Simulation summary

Q: What does HSE06 on r2SCAN geometries give for an O atom (bonded to 1 In and 3 Zn at 1.88 to 2.25 Å) in a-In-Zn-O (cation ratio In:Zn = 1:1) (pristine structure from quench run 4) (remark: such values missed their lab check; a learned potential made the glass)?
A: The quadrupole coupling C_Q of ¹⁷O is -2.20 MHz.

Task: estimate the r2SCAN with semicore states result for an O atom (bonded to 3 In at 2.06 to 2.19 Å) in amorphous In-Ga oxide (In:Ga = 1:1) (defect-free, quenched sample 1) (remark: such values missed their lab check; a learned potential made the glass).
Answer: quadrupole coupling C_Q of ¹⁷O 4.77 MHz

Q: What does HSE06 on r2SCAN geometries give for an O atom (bonded to 1 In and 2 Ga; 3.95 Å from the defect) at an O vacancy holding two H (charge 0; as two H on metals; the missing O was bonded to 2 In and 1 Ga; nearest metals In at 1.8 Å, Ga at 1.8 Å, In at 2.3 Å, Ga at 3.1 Å and Ga at 3.2 Å) in amorphous 1:3:2 indium-gallium-zinc oxide (remark: such values missed their lab check; a learned potential made the glass)?
A: The quadrupole coupling C_Q of ¹⁷O is 5.39 MHz.

Task: estimate the r²SCAN result for an O atom (neighbours In at 2.12 Å (which has 4 O), Ga at 2.12 Å (6 O), In at 2.13 Å (6 O), In at 2.42 Å (6 O); 2.21 Å from the defect) at an O vacancy (charge +2; the missing O was bonded to 3 In and 1 Ga; nearest metals In at 2.1 Å, Ga at 2.3 Å, In at 2.5 Å, In at 3.0 Å and Ga at 3.3 Å) in amorphous-phase InGaZnO₄ (remark: such values missed their lab check; a learned potential made the glass; includes a lasting rearrangement of the glass).
Answer: quadrupole coupling C_Q of ¹⁷O -2.98 MHz and field-gradient asymmetry η 0.30

Task: estimate the r2SCAN with semicore states result for an O atom (bonded to 4 In at 2.11 to 2.23 Å) in amorphous In2O3 (defect-free, quenched sample 2) (remark: such values missed their lab check; a learned potential made the glass).
Answer: quadrupole coupling C_Q of ¹⁷O -2.31 MHz

Task: estimate the r²SCAN result for an O atom (bonded to 4 Zn; 3.22 Å from the defect) at an O vacancy (charge 0; the missing O was bonded to 1 In, 1 Ga and 2 Zn; nearest metals Ga at 1.6 Å, Zn at 1.7 Å, In at 2.4 Å, Zn at 2.6 Å and Zn at 3.3 Å) in amorphous 1:1:4 indium-gallium-zinc oxide (remark: such values missed their lab check; a learned potential made the glass).
Answer: quadrupole coupling C_Q of ¹⁷O -2.67 MHz and field-gradient asymmetry η 0.44

Q: What does LAK on r2SCAN geometries give for an O atom (bonded to 2 In and 1 Ga; 3.20 Å from the defect) at interstitial H (charge -1; as a hydroxyl; nearest metals In at 2.7 Å, In at 2.8 Å, In at 2.9 Å, Ga at 2.9 Å and Zn at 3.1 Å) in amorphous 3:1:1 indium-gallium-zinc oxide (remark: such values missed their lab check; a learned potential made the glass; it may ionize in a larger cell; metals trap two of the electrons, and in HSE06 such forms are almost never as stable as charge +1; includes a lasting rearrangement of the glass)?
A: The quadrupole coupling C_Q of ¹⁷O is 3.36 MHz.

Q: What does r²SCAN give for an O atom (bonded to 2 In and 1 Ga; 2.72 Å from the defect) at interstitial H (charge -1; as H on metal; nearest metals Ga at 1.6 Å, Zn at 2.4 Å, In at 2.7 Å, In at 3.3 Å and In at 3.3 Å) in amorphous In-Ga-Zn oxide (In:Ga:Zn = 2:1:1) (remark: such values missed their lab check; a learned potential made the glass; usually not the lowest form at this charge)?
A: The quadrupole coupling C_Q of ¹⁷O is 4.78 MHz and the field-gradient asymmetry η is 0.49.

Q: What does HSE06 on r2SCAN geometries give for an O atom (bonded to 2 Ga and 1 Zn; 3.30 Å from the defect) at interstitial H (charge +1; as a hydroxyl; nearest metals Ga at 2.4 Å, Zn at 2.4 Å, Zn at 2.6 Å, Ga at 3.2 Å and Zn at 3.4 Å) in amorphous 1:3:6 indium-gallium-zinc oxide (remark: such values missed their lab check; a learned potential made the glass)?
A: The quadrupole coupling C_Q of ¹⁷O is 5.58 MHz.

Q: What does HSE06 on r2SCAN geometries give for an O atom (bonded to 2 In and 2 Zn; 2.93 Å from the defect) at interstitial H (charge +1; as a hydroxyl; nearest metals Zn at 2.3 Å, In at 2.6 Å, In at 2.7 Å, In at 2.8 Å and In at 2.9 Å) in amorphous 5:1:3 indium-gallium-zinc oxide (remark: such values missed their lab check; a learned potential made the glass)?
A: The quadrupole coupling C_Q of ¹⁷O is 1.07 MHz.

Task: estimate the HSE06 on r2SCAN geometries result for an O atom (bonded to 3 In and 1 Ga; 3.35 Å from the defect) at an O vacancy (charge 0; the missing O was bonded to 3 In and 1 Zn; nearest metals In at 1.9 Å, In at 2.0 Å, In at 2.4 Å, Zn at 2.7 Å and Ga at 3.6 Å) in amorphous 4:1:1 indium-gallium-zinc oxide (remark: such values missed their lab check; a learned potential made the glass; it may ionize in a larger cell).
Answer: quadrupole coupling C_Q of ¹⁷O -3.34 MHz

Q: What does HSE06 on r2SCAN geometries give for an O atom (bonded to 2 Ga and 1 Zn; 2.49 Å from the defect) at an O vacancy holding two H (charge 0; as two H on metals; the missing O was bonded to 3 Ga; nearest metals Ga at 1.9 Å, Ga at 2.0 Å, Ga at 2.4 Å, Ga at 3.3 Å and Ga at 3.4 Å) in amorphous Ga-Zn oxide (Ga:Zn = 2:1) (remark: such values missed their lab check; a learned potential made the glass)?
A: The quadrupole coupling C_Q of ¹⁷O is 5.98 MHz.